## LiRuGa2 (Fm-3m)
r²SCAN+rVV10 results
calculated energy gap: 0.00 eV